Calculated properties

formula; case; method; remark; transition-state energy relative to the separated reactants [eV]
amorphous Al2O3 with 7.2 OH per nm²; "reaction [C5H7O2]* + Ru(EtCp)2 → EtCp* + [C5H7O2]Ru(EtCp)* (Ru(EtCp)2 = bis(ethylcyclopentadienyl)ruthenium) at a full inhibitor layer of acetylacetone (enol) (bound by Hacac + OH* → C5H7O2* + H2O; 3.6 per nm²), 1.11 nm² cell"; r2SCAN+rVV10; "not checked against measurements; a surface atom is drawn up, over an unknown barrier; from a constrained structure, not a true saddle; one patch of a glass that a learned potential made; the slab has a lower form"; 3.63